Crystal	Case	Functional	Remark	Hf 4f7/2 core-level binding energy (CLBE, from the surface's pre-adsorption vacuum level, aligned to one measured peak) [eV]
HfO2(001) (monoclinic, hydroxylated, bridging OH at 7.6 nm⁻²)	Hf atom (in C2H6HfN; bonded to N, and to 4 O of the surface) of the adsorbed product of the step O-H* + (O)2Hf(NMe2)2* → (O)3Hf(NMe2)* + HNMe2 (earlier: Hf(NMe2)4 binds at O-H and loses NMe2 as HNMe2, then the grafted group loses NMe2 as HNMe2 to another O-H), adsorbed at an areal density of 0.95/nm²	r²SCAN ΔSCF on r²SCAN+rVV10 geometries	its lab check passed, but had no case like this; its calibration, in a metal, may not carry over; the product may have lower forms; less sure for a transition metal in a compound	20.44